PbSnTi6 [No. 38] by MACE-MPA-0 (machine-learned potential) => max. Γ phonon freq. (computed cell) 194.5 cm⁻¹, ΔH_mix relative to Ti3Sn (Cmcm) and Ti3Pb (Cmcm) 1.902 meV/atom
ordered Cd0.5Zn0.5S0.25Te0.5Se0.25 [No. 6] by DFT-HSE06 => max. Γ phonon freq. (computed cell) 265.4 cm⁻¹, ΔH_mix relative to Cd2Zn2STe3 (Amm2) and Cd2Zn2SSe3 (Amm2) 14.94 meV/atom
Pt2ScYMg [No. 22] by PET-MAD-S 1.6 (machine-learned potential) => max. Γ phonon freq. (computed cell) 355.9 cm⁻¹
LiCuIn2TeSe3 [Cm] by DFT-PBEsol => max. Γ phonon freq. (computed cell) 358.7 cm⁻¹, ΔH_mix relative to LiCuIn2Te4 (I-42m) and LiCuIn2Se4 (I-42m) 6.417 meV/atom
Rb2TeSOF4 [Cm] by r2SCAN+D4 => max. Γ phonon freq. (computed cell) 814.0 cm⁻¹, ΔH_mix relative to Rb2TeO2F4 (C2/m) and Rb2TeS2F4 (C2/m) 16.27 meV/atom
GaAlMn2LaC [No. 99] by MACE-MPA-0 (machine-learned potential) => max. Γ phonon freq. (computed cell) 511.7 cm⁻¹, ΔH_mix relative to LaMn2Al2C (P4/mmm) and LaMn2Ga2C (P4/mmm) -2.404 meV/atom
InMnAgTe3 [No. 1], ε_biax = +1.5% in the (100) plane by DFT-PBEsol => max. Γ phonon freq. (computed cell) 199.8 cm⁻¹, largest single-site spin moment (m_max) 4.152 μ_B, ΔE vs. the undeformed cell 2.141 meV/atom, mean in-plane normal stress in the tension-positive convention 0.726 GPa
MgZn3Se3Te [Cm] by DFT-HSE06 => max. Γ phonon freq. (computed cell) 300.7 cm⁻¹, ΔH_mix relative to Zn4Se3Te (Cm) and Mg4Se3Te (Cm) 8.184 meV/atom
CdIrSr2 [No. 8] by MACE-MPA-0 (machine-learned potential) => max. Γ phonon freq. (computed cell) 174.8 cm⁻¹
ZnGeO3 [No. 15] by DFT-PBEsol => max. Γ phonon freq. (computed cell) 798.5 cm⁻¹
Sn3Si4Ge2C3 [No. 8] by DFT-r2SCAN => max. Γ phonon freq. (computed cell) 709.0 cm⁻¹, ΔH_mix relative to SnGe2C (R3m) and SnSi2C (R3m) 38.18 meV/atom
WZnMgCaO6 [No. 146] by r2SCAN+D3(BJ) => max. Γ phonon freq. (computed cell) 799.0 cm⁻¹, ΔH_mix relative to CaZn2WO6 (R3) and CaMg2WO6 (R3) 7.722 meV/atom
SrClI [No. 12] by r2SCAN+rVV10 => max. Γ phonon freq. (computed cell) 204.5 cm⁻¹
ordered Cs0.25K0.25Rb0.5BrF [No. 38] by SevenNet-0 (machine-learned potential) => max. Γ phonon freq. (computed cell) 299.5 cm⁻¹, ΔH_mix relative to CsRbBr2F2 (I4mm) and KRbBr2F2 (I4mm) 5.714 meV/atom
Cu3ZnO4 [P-43m] by DFT-r2SCAN => max. Γ phonon freq. (computed cell) 483.4 cm⁻¹, Hill-averaged Poisson ratio 0.431
In2MgS4 [No. 82] by DFT-r2SCAN => max. Γ phonon freq. (computed cell) 350.8 cm⁻¹
Sb [No. 12] by DFT (LDA) => max. Γ phonon freq. (computed cell) 135.2 cm⁻¹
Al4Ir6FeMn [No. 12] by MACE-MPA-0 (machine-learned potential) => max. Γ phonon freq. (computed cell) 357.1 cm⁻¹, ΔH_mix relative to MnIr3Al2 (P-3m1) and FeIr3Al2 (P-3m1) -1.302 meV/atom
SnGeAs2 [I-42d] by DFT-r2SCAN (remark: doubtful: it relaxed to a cell whose proportions differ from the given one's by over 8%) => max. Γ phonon freq. (computed cell) 250.5 cm⁻¹
ordered Si0.5Ge0.5 [No. 53] by GFN1-xTB (tight binding) => max. Γ phonon freq. (computed cell) 437.4 cm⁻¹
chalcopyrite AlLiTe2 by PET-OMAD-S (machine-learned potential) => max. Γ phonon freq. (computed cell) 337.2 cm⁻¹
SnZnNa2Se2S2 [No. 5] by DFT-r2SCAN => max. Γ phonon freq. (computed cell) 328.5 cm⁻¹, ΔH_mix relative to Na2ZnSnS4 (I-42m) and Na2ZnSnSe4 (I-42m) 2.047 meV/atom
Li2MgCdSb2 [P-4m2] by PET-MAD-S 1.6 (machine-learned potential) => max. Γ phonon freq. (computed cell) 322.8 cm⁻¹
MgGeAs2 [No. 33] by DFT-PBEsol => max. Γ phonon freq. (computed cell) 289.2 cm⁻¹, hole effective mass (harmonic mean over directions) 0.177 m0